First-principles data

ωB97X-D3(BJ) run on Cu(acac) + Si₂H₆ → Cu(SiH₃)₂(acac) (oxidative addition, gas phase), acac: acetylacetonate finished: Hirshfeld charge of Cu in the first reactant = 0.41 e, reactive silicon–silicon bond length in the second reactant = 2.33 Å, Mayer bond order of the reactive silicon–silicon bond in reactant 2 = 0.95, Hirshfeld stockholder charge on the Si atom where the second reactant reacts = 0.2 e